FeCoPdNi (No. 47), Au<sub>Ni</sub>, 25% Au doping by MS2 → density of states within about 0.4 eV of the Fermi level 0.422 states/eV per atom, spin polarisation near the Fermi level -33.35 %, net spin moment of the cell 23.42 μB, largest spin moment on one atom 3.078 μB
Sn2Ge3 (Cm), Sb substituting for Ge (site 5 of 6), 16.7% Sb by DFT-PBEsol (remark: doubtful) → density of states within about 0.4 eV of the Fermi level 0.288 states/eV per atom